Calculated properties

* Al(CH3CH(CH2)CH3)2F adsorbed on Al-terminated Ni2Al3(10-11): detailed balance with unit sticking on RPBE//rev-vdW-DF2 (remark: the same calculation in rev-vdW-DF2 missed its lab check on binding energies) common logarithm of the desorption rate coefficient k_des in s⁻¹ at 200 °C 10.1, common logarithm of the desorption rate coefficient k_des in s⁻¹ at 300 °C 11.6, common logarithm of the desorption rate coefficient k_des in s⁻¹ at 400 °C 12.6
* AlCl adsorbed on Al-terminated D023-ZrAl3(110): detailed balance with unit sticking on rev-vdW-DF2 (remark: this method missed its lab check on binding energies; some starts fell apart, so it may be short-lived) common logarithm of the desorption rate coefficient k_des in s⁻¹ at 200 °C -3.5, common logarithm of the desorption rate coefficient k_des in s⁻¹ at 300 °C -0.2, common logarithm of the desorption rate coefficient k_des in s⁻¹ at 400 °C 2.0